{"formula": "rhombohedral ordered Sn1.5Ge1.5N4", "sg": "R3", "case": "neutral germanium interstitial, 28-atom cell, from the pure elements", "xc": "PBE+D3", "remark": "doubtful: it includes the strain energy of another functional's geometry", "energy of formation [eV]": 3.18}
{"formula": "HfMoN2O2", "sg": "C2/m", "case": "(110) surface, 7.5 Å film", "xc": "PBEsol", "remark": "doubtful: the cells may differ in a second way, such as a distortion that only some of them made, so their differences needn't come from the stated change", "E_surf [J/m2]": 0.47}
{"formula": "Ge7C", "sg": "P3m1", "xc": "r²SCAN", "average DOS within approximately ±0.4 eV of the Fermi level [states/eV per atom]": 0.105}
{"formula": "rhombohedral Al3Cu", "sg": "R-3m", "case": "(11-20) facet, 5.7 Å film", "xc": "PBE", "avg. NN distance r_NN [Å]": 2.578, "slab thickness d between the centres of the outermost atoms [Å]": 4.252, "min. internuclear distance [Å]": 2.477}
{"formula": "monoclinic ordered Al0.5In1.5O3", "sg": "Cm", "xc": "SevenNet-l3i5 (machine-learned potential)", "compression modulus [GPa]": 120}
{"formula": "monoclinic ordered Sn0.25Ge0.75", "sg": "Cc", "xc": "r²SCAN", "ρ [g/cm³]": 5.921, "avg. NN distance r_NN [Å]": 2.512, "lattice constant a [Å]": 10.05, "lattice parameter b [Å]": 7.240, "cell parameter along the c axis [Å]": 7.197, "β angle of the conventional unit cell [°]": 133.9}
{"formula": "monoclinic Ge3N8Si2Sn", "sg": "Pm", "case": "neutral tin-on-germanium antisite (site 1 of 3), 42-atom cell", "xc": "PBEsol", "theoretical largest energy gap near the Fermi level [eV]": 2.165, "theoretical E_gap (HOMO-LUMO) [eV]": 2.165}
{"formula": "In2GaTe3", "sg": "Immm", "xc": "PW91", "remark": "doubtful: it includes the strain energy of another functional's geometry", "formation energy from the elements [eV atom⁻¹]": -0.27}
{"formula": "GaP", "sg": "I-4m2", "case": "Sn substituting for Ga, under +2.4% of biaxial strain in the (001) plane, 1 in 16", "xc": "PBEsol", "ΔE_sub [eV]": 1.66}
{"formula": "monoclinic AlGa3In2Sb6", "sg": "Pm", "xc": "SevenNet-0 (machine-learned potential)", "average volume per atom [Å^3/atom]": 32.2}
{"formula": "trigonal Al5As3GaP3", "sg": "P3m1", "case": "neutral arsenic-on-phosphorus antisite (site 3 of 3), 48-atom cell, from the pure elements", "xc": "PET-MAD-S 1.6 (machine-learned potential)", "energy of formation [eV]": 0.24}
{"formula": "ordered Ga0.5Al0.5N", "case": "(11-20) thin film, about 8 Å thick", "xc": "HSE06@PBE", "theoretical electronic band gap [eV]": 3.28}